compound & case & functional & remark & binding energy (positive if bound) relative to interstitial H 4.1 Å into the amorphous Al2O3 (Fermi level at the VBM of amorphous InGa3Zn2O8) [eV] & binding energy (positive if bound) relative to interstitial H 4.1 Å into the amorphous Al2O3 (Fermi level at mid-gap of amorphous InGa3Zn2O8) [eV] & binding energy (positive if bound) relative to interstitial H 4.1 Å into the amorphous Al2O3 (Fermi level at the CBM of amorphous InGa3Zn2O8) [eV] \\
\hline
H-decorated O vacancy near the interface of amorphous Al$_2$O$_3$ on amorphous InGa$_3$Zn$_2$O$_8$ & distance from interface 1 into the amorphous Al$_2$O$_3$: 1.2 Å & r2SCAN meta-GGA & one site in one model; a nearby site is lower; a lower state of another sort isn't counted; includes a wider rearrangement of the stack; a lower structure may be missing; the passivant doesn't stay bonded at the defect; its depth differs with its charge; not checked against measurements & 0.24 & 0.24 & 0.24 \\